Al(N(CH3)2)2(iPr-amd) adsorbed on Al-terminated NiAl(100), iPr-amd: N,N'-diisopropylacetamidinate by detailed balance with unit sticking on r²SCAN+rVV10//rev-vdW-DF2 (remark: the same calculation in rev-vdW-DF2 missed its lab check on binding energies) → log10 of the thermal desorption rate constant k_des in s⁻¹ at 200 °C -10.9, log10 of the thermal desorption rate constant k_des in s⁻¹ at 300 °C -4.9, log10 of the thermal desorption rate constant k_des in s⁻¹ at 400 °C -0.7
cyclic C(CH2CH3)CH2CH2CH2CH adsorbed on Al-terminated Ni2Al3(10-11) by detailed balance with unit sticking on optB88-vdW//rev-vdW-DF2 (remark: the same calculation in rev-vdW-DF2 missed its lab check on binding energies) → log10 of the thermal desorption rate constant k_des in s⁻¹ at 200 °C 0.5, log10 of the thermal desorption rate constant k_des in s⁻¹ at 300 °C 3.5, log10 of the thermal desorption rate constant k_des in s⁻¹ at 400 °C 5.6